First-principles data

Crystal; Symmetry; Functional; Remark; Magnetic moment [μB/atom]
SrCuAsF7; No. 14; r²SCAN; the magnetic order is undecided; 0.00
α-Mg3Bi2; No. 164; r2SCAN+rVV10; -; 0.00
MgV5O12; No. 1; HSE; the magnetic order is undecided; 0.17
K3TlP2; Ibam; r²SCAN; -; 0.00
Zr4Ru; No. 87; r²SCAN; -; 0.00
BaFe2O4; No. 173; r²SCAN; -; 0.00
TiNbFe4Sn2; No. 123; r²SCAN; -; 0.00
Ba2ZrMoO6; No. 8; r2SCAN+U; -; 0.00
BaY3Si2; P21/m; r²SCAN; -; 0.49
Ag2TaNbTe5; No. 1; r2SCAN+rVV10; -; 0.00
LiTa3N4; No. 58; r²SCAN; -; 0.00
Ga2SiTe5; No. 59; r2SCAN+rVV10; -; 0.00
NbCr2P2; No. 147; r²SCAN; -; 0.00
t-LiMnO2; -; r2SCAN+U; -; 0.00
Hf4PtSi5; No. 11; r²SCAN; -; 0.00
BaGe2NbN5; No. 19; r2SCAN+rVV10; -; 0.00